DFT results

r2SCAN+SOC run on C13H16N2O9 [P21, monoclinic] finished: r2SCAN gap with the coupling = 3.88 eV
r2SCAN+U run on Tl2MnGeF6 [Fm-3m, cubic] finished: sizes of spin moments (with spin-orbit coupling, Mn) = 4.24 μB
r2SCAN meta-GGA run on Fr2Li3Br5 [C2/m, monoclinic] finished: r2SCAN gap without the coupling = 4.87 eV
r2SCAN+U+rVV10 run on Cs3CoCl7 [P21/c] finished: bulk modulus = 19 GPa
r2SCAN meta-GGA run on FeBe4Si [F-43m] finished: distance to the next valence band = 0.95 eV
r2SCAN meta-GGA run on Sr4RhAg2 [C2/m, monoclinic] finished: bulk modulus = 27 GPa
r2SCAN+U run on SrCr2O4 [P21/m, monoclinic] finished: bulk modulus = 149 GPa
r2SCAN+rVV10 run on C8H8N6O12 [P-1, triclinic] finished: nearest neighbours (C–H) = 1.09 Å, nearest neighbours (C–O) = 1.20 Å, nearest neighbours (O–N) = 1.20 Å, nearest neighbours (C–N) = 1.27 Å, nearest neighbours (N–N) = 1.38 Å, nearest neighbours (C–C) = 1.48 Å
r2SCAN meta-GGA run on TiSi2O6 [Pbca] finished: volume = 12 Å³ per atom
r2SCAN meta-GGA run on Sc4AuIn3 [P4/mmm] finished: shear modulus = 31.4 GPa, Young's modulus = 83.0 GPa, Poisson ratio = 0.32, density = 6.91 g/cm³, hydrostatic bulk modulus = 76.3 GPa, universal anisotropy index = 3.7
r2SCAN shifted to the HSE06 gap run on K4IrO5 [I4, tetragonal] finished: refractive index at long wavelengths = 1.94, electronic permittivity = 3.78, refractive index at 589 nm = 2.10, birefringence at long wavelengths = 0.234, birefringence at 589 nm = 0.346, onset of direct absorption at 1 per μm = 2.43 eV
HSE06 hybrid DFT run on RhSbO4 [P21/c, monoclinic] finished: calculated band gap = 2.4 eV
r2SCAN+rVV10 run on Na3Mn2Te4 [C2/c] finished: mean Bader basin volume (Na) = 10.4 Å³, mean Bader basin volume (Mn) = 15.9 Å³, mean Bader basin volume (Te) = 49.9 Å³
r2SCAN+rVV10 run on CuGaSnSe4 [I-4, tetragonal] finished: hydrostatic bulk modulus = 42.6 GPa
r2SCAN meta-GGA run on Sr3Au2Ge4 [C2/m, monoclinic] finished: bulk modulus = 59 GPa
r2SCAN meta-GGA run on KLi2Au2As2 [R-3m] finished: reflectance (450 nm) = 26 %, reflectance (550 nm) = 37 %, reflectance (633 nm) = 39 %, reflectance (650 nm) = 39 %